- α-cristobalite SiO2(101) with 4.9 single silanols per nm², band of the O-C stretch of CH3 bonded to O (the higher in wavenumber of 2 such; one mode per cell) at the reacting site after the step O-Hf(OMe)3* → O-HfH(OMe)2* + H2C=O (earlier: Hf(OMe)4 monomer binds at O-H and loses OMe as MeOH), 1.6 nm² cell: GGA-PBEsol (remark: such values missed their lab check in r2SCAN+rVV10; another conformer than in r2SCAN+rVV10; the product may have lower forms) ν̃_harm 1111 cm-1
- orthorhombic HfO2 (hafnium oxide) (Pca2_1), complex of a C dopant on an O site and a C dopant on an O site (C_O–C_O), charge +4, at a 4-fold site of O, C1 symmetry, local vibrational mode: the highest of 4, shared by the defect's C and C: RPBE at r²SCAN's lattice (remark: its lab check passed, but had no case like this) ν_harm 1482 cm-1